Computed values

When the reaction O-SbCl2* + Sb(SiMe3)3 → O-SbCl(Sb(SiMe3)2)* + SiMe3Cl (ligand swap with a co-reactant; following O-H* + SbCl3 → O-SbCl2* + HCl; the grafted Sb is bonded to one O of the surface) on α-cristobalite SiO2(101) with 4.9 single silanols per nm² (1.63 nm² cell) is calculated with r2SCAN+rVV10, the Bader charge of the reacting Cl atom at the transition state is -0.72 e and the Bader charge of the reacting Si atom at the transition state is 2.67 e. We ran r2SCAN+rVV10 on the etch step *Ta + *OH + HCl(g) + H2O(g) → *Ta-Cl + H2O(g) + H2O(g) (HCl turning OH into H2O, with H2O as the proton's relay) on amorphous Ta₂O₅ surface bearing 4.7 OH per square nanometer (site Ta initially bonded to O at 1.90, 1.90, 1.90, 2.04, 2.09 and 2.10 Å, 1.27 nm² cell) (remark: one patch of a glass that a learned potential made; the saddle covers only a later part of the step; the surface is metastable, as it has a lower form; charges from the smooth valence density) and found that its Bader charge of the reacting Cl atom at the transition state is -0.72 e.